Computed values

harmonic transition-state theory on optB88-vdW//rev-vdW-DF2 run on the reaction Si3H8* → SiH3SiH2SiH2* + H* on Si-terminated C54-TiSi2(111) precovered with 3.9 (Cp) per nm², 1.82 nm² cell (remark: the same calculation in rev-vdW-DF2 missed its lab check on clean surfaces' barriers; it may split as it lands; the layer has a lower arrangement that the search missed; the barrier may be too high, as the path starts above the reactants' lowest state; the barrier may be too low, as DFT didn't follow the whole path) finished: log10 of the forward rate constant in s⁻¹ (200 °C) = -6.7, log10 of the forward rate constant in s⁻¹ (300 °C) = -3.5, log10 of the forward rate constant in s⁻¹ (400 °C) = -1.2